DFT results

Calculations on Li2Si in R-3m (-3% uniaxial strain along [0001]) with DFT-PBEsol yield a volume per atom of 16.2 Å³ per atom.

Calculations on AsBiO6Ru2 in R3 with MACE-MPA-0 (machine-learned potential) (remark: doubtful: it relaxed to a cell whose proportions differ from the given one's by over 8%) yield a volume per atom of 12.8 Å³ per atom.